First-principles data

Q: What does MACE-MPA-0 (machine-learned potential) give for Mg3ZnS4 [P4/mmm]?
A: The formation enthalpy is -1.19 eV atom⁻¹.

Q: What does MACE-MPA-0 (machine-learned potential) give for Cu$_2$SeBr [R3m]?
A: The formation enthalpy is -0.28 eV atom⁻¹.

Task: estimate the GGA-PBE result for TiC$_2$O$_6$ [C222].
Answer: formation enthalpy -1.51 eV atom⁻¹

Task: estimate the GGA-PBEsol result for Au$_4$Pb$_2$As$_2$PSb [Cm].
Answer: formation enthalpy 0.06 eV atom⁻¹

Task: estimate the PET-MAD-S 1.6 (machine-learned potential) result for Ag$_2$Mg$_4$Ga$_2$Se$_3$S$_5$ [P1].
Answer: formation enthalpy -1.10 eV atom⁻¹

Q: What does vdW-DF-cx give for 2H-WSSe?
A: The formation enthalpy is -0.76 eV atom⁻¹.

Task: estimate the LAK result for Mg3STe2 [C2/m] (remark: doubtful: it includes the strain energy of another functional's geometry).
Answer: formation enthalpy -0.98 eV atom⁻¹

Task: estimate the SevenNet-l3i5 (machine-learned potential) result for paraelectric lithium tantalate.
Answer: formation enthalpy -2.70 eV atom⁻¹
In the lab, LiTaO3 (hexagonal, R3c) shows a formation enthalpy of -1419.2 kJ/mol (298 K).